First-principles data

ωB97M-V//ωB97X-D3(BJ) predicts that the gas-phase dissociation SbO2Br⁺ → SbO2 + Br⁺ (remark: not checked against measurements) has a dissociation energy at 0 K of 2.90 eV.

r2SCAN + Landauer transport gives asymmetric high-angle grain boundary in bcc Mo, Σ33 (-2 -13 5)/(-3 -3 2), 33.6°, with interstitial O impurity (site ranked 3 of 90 from the most stable by a learned potential, 0.72 solute atoms per nm²) (remark: this method missed its lab check on pure metals' clean boundaries) a specific resistance added to the clean boundary's of 0.053 fΩ m², a specific resistance of 0.891 fΩ m², a mean electron reflection probability (incident from the (-2 -13 5) grain) of 52.3 %, a mean electron reflection probability (incident from the (-3 -3 2) grain) of 51.6 % and a Landauer conductance per area of 0.5833 ×10¹⁵ S/m².

ωB97M-V//ωB97X-D3(BJ) predicts that dissociative electron ionisation of an isolated SiO(OH)2 molecule giving neutral Si(OH)2, O⁺ and 2 outgoing electrons (remark: not checked against measurements) has a thermochemical threshold energy at 0 K of 19.41 eV.

HSE06 ΔSCF on r2SCAN+rVV10 geometries gives a surface N atom (bonded to 2 H, and to C of the adsorbate; accepting an H bond from N; 1.5 Å above the adsorbate-free surface's top heavy atom) beside reacted butanal (turned into C4H10NO (with NH2 from the slab, on Si)) on NH2/NH-terminated β-Si3N4(0001) with 6.0 NH2 nm⁻² and 6.0 NH nm⁻² (coverage 0.67 per nm²) (remark: its lab check passed, but had no case like this; other products may be lower) a core-level N 1s binding energy (from the vacuum level of the adsorbate-free surface, calibrated to one measured line) of 403.58 eV and a core-level N 1s binding-energy shift (relative to the substrate's own line) of 3.14 eV.

rev-vdW-DF2 predicts that CH3N(a) → CH2N(a) + H(a) on the Al-terminated (110) face of Al3Ti (remark: not checked against measurements) has a reaction energy (each species adsorbed separately) of 0.53 eV.

PBEsol ΔSCF on r2SCAN+rVV10 geometries gives a surface Co atom (bonded to 9 Co, and to O of the adsorbate; 0.2 Å above the adsorbate-free surface's top heavy atom) beside intact adsorbed EtOH on pristine Co(0001) (coverage 1.19 per nm²) (remark: its calibration, in a metal, may not carry over; about the mean of a spin-split line) a core-level Co 2p3/2 binding energy (from the Fermi level, calibrated to one measured line) of 778.21 eV.

r2SCAN+rVV10 on rescaled rev-vdW-DF2 geometries predicts that Mg in place of one Cu atom 3.6 Å below the Cu(100) surface (remark: the same calculation in rev-vdW-DF2 missed its lab check on pure metals) has a substitution energy (Mg taken from solid Mg, Cu returned to solid Cu) of 0.05 eV and a segregation energy (from the like site 5.4 Å deep, negative if this site is favored) of -0.01 eV.

optB88-vdW//rev-vdW-DF2 gives the reaction SiC* → C* + Si* on Co/Si-terminated CoSi(100) (remark: the same calculation in rev-vdW-DF2 missed its lab check) an activation barrier from the adsorbed reactant of 0.98 eV.

transition-state theory with Eckart tunneling on ωB97M-V//ωB97X-D3(BJ) gives the gas-phase reaction Ru(tmm)(CO)2 + SiH3NHSiH3 → RuH(N(SiH3)2)(tmm)(CO)2 (second reactant: a molecular model of an imide bridge; surface modeled: silicon nitride; tmm: trimethylenemethane) (remark: not checked against measurements; in ωB97M-V at 300 °C it's limited by the product's own Gibbs energy, so only an upper bound; the pair has a much lower bound form, so the molecule may stay on the site instead; a species has a lower, rearranged form; needs a change of spin, so may be far slower; a species is a high-lying triplet, not what would really form) a log10 of the reaction probability per collision (100 °C, singlet path, high-pressure limit) of -27.2, a log10 of the reaction probability per collision (200 °C, singlet path, high-pressure limit) of -22.4, a log10 of the reaction probability per collision (300 °C, singlet path, high-pressure limit) of -19.2 and a log10 of the reaction probability per collision (400 °C, singlet path, high-pressure limit) of -16.9.

r2SCAN-D4//PBE0-D3(BJ) gives the gas-phase reaction Cu3I3 → 3 CuI (remark: not checked against measurements) a dissociation enthalpy at 298 K of 565.2 kJ/mol.

r2SCAN+rVV10 gives (In, Li) co-doped anatase TiO2 (2 In_Ti + 2 Li_i in 8 f.u.) (lowest arrangement found, stress-free, space group P1, the ideal anatase cell's axes a ≤ b) (remark: not checked against measurements; includes local shifts around the defects) a mean polar displacement of Ti along a of 0.002 Å, a mean polar displacement of Ti along b of 0.000 Å, a mean polar displacement of Ti along c of 0.021 Å and an ionic polarization from formal charges of 6.3 μC/cm².

r2SCAN-D4//ωB97X-D3(BJ) gives the gas-phase dissociative ionization e⁻ + TiOF2 → TiOF + F⁺ + 2 e⁻ (remark: not checked against measurements; an electronic state is unsure) a thermochemical threshold energy at 0 K of 24.00 eV.

ωB97M-V//r2SCAN+rVV10 predicts that tricarbonyl(trimethylenemethane)ruthenium adsorbed on a full inhibitor layer of butylphosphonic acid (bound by BuPO3H2 + OH* → PC4H10O3* + H2O; 4.5 per nm²) on hydroxylated m-ZrO2(-111) with 4.5 bridging OH/nm² (1.33 nm² cell) (remark: not checked against measurements; the reference layer relaxed to a lower form) has a molecular adsorption energy (negative if bound) of -0.70 eV.

rev-vdW-DF2//r2SCAN+rVV10 predicts that the etch step *TiF + HF(g) → *TiF-F + H (on 1 O) (HF splitting its H-F bond; once the site has reacted with 1 HF) on bare TiO2 anatase (101) (1.16 nm² cell) (remark: not checked against measurements) has an activation barrier (from the adsorbed state) of 0.87 eV, a transition-state energy (relative to the separated reactants) of 0.19 eV and a reverse barrier of 0.02 eV.

scalar-relativistic CCSD(T) predicts that a free pair of neutral helium and gallium atoms (lowest electronic state found, relative to the separate atoms) (remark: not checked against measurements) has an interaction energy (1.3 Å apart) of 4.029 eV, an interaction energy (1.4 Å apart) of 2.865 eV, an interaction energy (1.5 Å apart) of 2.077 eV, an interaction energy (1.6 Å apart) of 1.526 eV, an interaction energy (1.8 Å apart) of 0.840 eV and an interaction energy (2 Å apart) of 0.458 eV.

BEEF-vdW on rescaled rev-vdW-DF2 geometries predicts that Ni/Si-terminated NiSi(010) with one Ni atom 0.1 Å below the surface replaced by Zn (axes b < a < c, Zn relaxes off the site) (remark: the same calculation in rev-vdW-DF2 missed its lab check on pure metals) has a substitution energy (Zn taken from solid Zn, Ni returned to ferromagnetic solid Ni) of 0.52 eV and a segregation energy (from the like site 5.0 Å deep, negative if this site is favored) of -1.55 eV.

DLPNO-CCSD(T)/CBS//B3LYP-D4 plus ωB97M-V/SMD solvation gives the aqueous scission of the silicon–oxygen bond in Si(OH)2F-OSiH3 (a molecular model for SiO2) by HF in the presence of H3O⁺ (3 further explicit waters, etchant at 1 mol/L, its parts already together, associative path) (remark: this method missed its lab check; the change with temperature is unreliable) a log10 of the Eyring rate per bond in s⁻¹ (80 °C, 1 mol/L of preassociated etchant) of 2.4.

RPBE//rev-vdW-DF2 gives atomic H adsorbed on Ru(0001) precovered with 13.8 CH per nm² (1.02 nm² cell) (remark: the same calculation in rev-vdW-DF2 missed its lab check on clean surfaces) a formation energy (against H2(g)) of 0.11 eV and a change in adsorption energy from the clean surface (positive if weaker) of 0.58 eV.

DLPNO-CCSD(T)/CBS//B3LYP-D4 plus ωB97M-V/SMD solvation predicts that the aqueous cleavage of the Si-Si bond of SiH3-SiH3 (a cluster model of silicon) by HO2⁻ (keeping its O-O bond) (3 further explicit waters, etchant at 1 mol/L, associative path) (remark: this method missed its lab check; no saddle was found, so a constrained structure stands in for it) has a Gibbs energy of the second transition state relative to the separated reactants (Si-Si breaks, 25 °C) of 58.2 kJ/mol.

ωB97X-D3(BJ) gives gaseous SnHMe3 (name: hydridotrimethyltin) a zero-point energy of 3.142 eV.

HSE06 on r2SCAN geometries gives an O atom (bonded to 1 Ga and 2 Zn at 1.81 to 1.95 Å) in amorphous InGaZnO4 of low density (5.53 g/cm³) (defect-free, quenched sample 3) (remark: such values missed their lab check; a learned potential made the glass) a quadrupole coupling C_Q of ¹⁷O of 5.21 MHz.

r2SCAN meta-GGA predicts that antipolar orthorhombic (Pbca) HfO2 doped with 18.8 cat.% Sn (stress-free, one quasi-random Hf26Sn6O64 cell) (remark: not checked against measurements) has an energy relative to the polar Pca21 phase of -7.1 meV per formula unit.

r2SCAN+rVV10 predicts that arsenic incorporated on the molybdenum sublattice in 2H-molybdenum diselenide (remark: this charge state isn't settled) has a Bader charge of the As atom (defect charge +1) of 0.40 e and a Bader charge of the As atom (defect charge -2) of 0.45 e.

ωB97M-V/SMD//B3LYP-D4 with no outer waters and a literature proton hydration energy gives the aqueous half-reaction [MoO2Cl(OH)(H2O)2] + e⁻ ⇌ [MoOCl(OH)3(H2O)]⁻ (remark: this method missed its lab check; the method's mean absolute error on like measurements is 0.49 V) a standard reduction potential vs SHE of 0.32 V.